Computed values

Within r²SCAN, the Ti atom at the Σ3 twist boundary on the (110) plane of bcc Mo (one solute atom per 0.84 nm²) (remark: this method missed its lab check) is found to have a lowest segregation energy, referenced to a substitutional site in bulk Mo (negative values favour segregation) of 0.12 eV.